First-principles data

Si(111), with one H on each top Si atom, after adsorbing 5.2 H per nm², 1.15 nm² cell
functional: r2SCAN+rVV10
remark: a rebuilt layer, which a real surface needn't reach; from a provisional projection
initial mean ICOHP of intact Si–Si backbonds, surface Si later bonded to 1 added H: -5.54 eV
mean ICOHP of the intact Si–Si back bonds after modification, for surface Si bonded to 1 added H: -5.60 eV